First-principles data

a Ga dangling bond (backed by three As) near the interface of Al2O3 on In0.5Ga0.5As(110), 0.8 Å into the In0.5Ga0.5As from interface 2, the lower (110) face of In0.5Ga0.5As against Al2O3 | HSE06 hybrid DFT (remark: one site in one model; one charge is only metastable; this method failed its lab check on Si and SiC) | ε_vert(0→+1) − E_VBM(In0.5Ga0.5As) 0.61 eV | Franck-Condon relaxation energy in charge state +1 after the vertical transition from 0 0.62 eV | total mass-weighted displacement, +1/0 5.5 amu^½ Å